First-principles data

(11-20)-oriented CaZnSbH surface (No. 166), 4.3 Å thick film by optB88-vdW (remark: doubtful: it includes the strain energy of another functional's geometry) -> surface energy γ 0.59 J/m²
(11-20)-oriented potassium chromite surface (No. 194), 4.6 Å thick film by r²SCAN+rVV10 (remark: not the ground state; doubtful: it includes the strain energy of another functional's geometry) -> surface energy γ 1.55 J/m²
(110)-oriented SrCuMnSe3 surface (No. 63), 7.5 Å thick film by r2SCAN -> surface energy γ 0.44 J/m²
MgZn6Ga2 (Immm), (010) surface, 14.9 Å film by BLYP (remark: doubtful: it includes the strain energy of another functional's geometry) -> surface energy γ 0.57 J/m²
PbSn5Te6 (C2/m), (010) surface, 6.7 Å film by LDA (remark: doubtful: it includes the strain energy of another functional's geometry) -> surface energy γ 0.58 J/m²
(110)-oriented Li2MgIn surface (No. 225), 9.4 Å thick film by r²SCAN+SOC (remark: doubtful: it includes the strain energy of another functional's geometry) -> surface energy γ 0.69 J/m²
(100)-oriented Ca2Ni2GaC surface (No. 71), 6.0 Å thick film by r2SCAN -> surface energy γ 1.42 J/m²
(100)-oriented Fe2Ir surface (No. 12), 8.3 Å thick film by HSE06 (remark: doubtful: it includes the strain energy of another functional's geometry) -> surface energy γ 2.60 J/m²
(010)-oriented SrCa5Zn6 surface (No. 65), 7.8 Å thick film by r2SCAN -> surface energy γ 0.77 J/m²
(10-11)-oriented Pt2Au3 surface (No. 166), 9.8 Å thick film by SG4 (remark: doubtful: it includes the strain energy of another functional's geometry) -> surface energy γ 1.62 J/m²
(100)-oriented Co2Pd6Ni surface (No. 69), 7.6 Å thick film by r2SCAN -> surface energy γ 1.83 J/m²
(0001)-oriented VPt3 surface (No. 194), 4.5 Å thick film by r2SCAN -> surface energy γ 1.78 J/m²
Co2Pd2Ni (R3m), (11-20) surface, 5.2 Å film by PBEsol -> surface energy γ 2.15 J/m²
(001)-oriented TiPd8 surface (No. 139), 5.8 Å thick film by r2SCAN -> surface energy γ 1.84 J/m²
(100)-oriented LaSnSe surface (No. 139), 4.2 Å thick film by PBEsol -> surface energy γ 0.76 J/m²
(110)-oriented tetragonal germanium monophosphide surface (No. 107), 10.0 Å thick film by HSE06 (remark: doubtful: it includes the strain energy of another functional's geometry) -> surface energy γ 0.55 J/m²
(11-20)-oriented FeCo5Pd2 surface (No. 156), 5.1 Å thick film by r2SCAN -> surface energy γ 1.95 J/m²
(10-10)-oriented PdNi2Au3Sn6 surface (No. 164), 7.1 Å thick film by HSE06 (remark: doubtful: it includes the strain energy of another functional's geometry) -> surface energy γ 0.90 J/m²
(101)-oriented Ti4GeSi surface (No. 124), 7.7 Å thick film by MACE-MPA-0 (machine-learned potential) -> surface energy γ 1.82 J/m²
(100)-oriented Mg2Zn3Al2 surface (No. 12), 9.1 Å thick film by optB88-vdW (remark: doubtful: it includes the strain energy of another functional's geometry) -> surface energy γ 0.72 J/m²
LaRhGa (P4/nmm), (100) surface, 10.7 Å film by LDA (remark: doubtful: it includes the strain energy of another functional's geometry) -> surface energy γ 1.22 J/m²
(101)-oriented WSi surface (No. 129), 11.0 Å thick film by LDA (remark: doubtful: it includes the strain energy of another functional's geometry) -> surface energy γ 2.96 J/m²
(110)-oriented Mg3HfNi4 surface (No. 123), 10.9 Å thick film by r2SCAN -> surface energy γ 1.47 J/m²
(111)-oriented NbW surface (No. 227), 18.5 Å thick film by HISS (remark: doubtful: it includes the strain energy of another functional's geometry) -> surface energy γ 3.42 J/m²
(001)-oriented SrMg2Pt surface (No. 63), 8.1 Å thick film by PET-MAD-S 1.6 (machine-learned potential) -> surface energy γ 0.72 J/m²
Ba2HfSe4 (I4/mmm), (100) surface, 5.1 Å film by HSE06 -> surface energy γ 0.28 J/m²
(010)-oriented α-lithium iridate surface, 12.6 Å thick film by PBEsol -> surface energy γ 2.55 J/m²
(110)-oriented SrFe2ZrO6 surface (No. 31), 8.8 Å thick film by PBEsol (remark: not the ground state) -> surface energy γ 1.50 J/m²
(010)-oriented KAuCdS2 surface (No. 13), 21.4 Å thick film by r²SCAN+rVV10 -> surface energy γ 0.64 J/m²
(100)-oriented PtCuAl4 surface (No. 12), 13.4 Å thick film by r²SCAN+D3(BJ)-ATM -> surface energy γ 1.55 J/m²
(100)-oriented Ce2Pd2In surface (No. 127), 7.7 Å thick film by MACE-MPA-0 (machine-learned potential) -> surface energy γ 1.13 J/m²
(110)-oriented Y5CuTe4 surface (No. 87), 6.7 Å thick film by r2SCAN -> surface energy γ 0.59 J/m²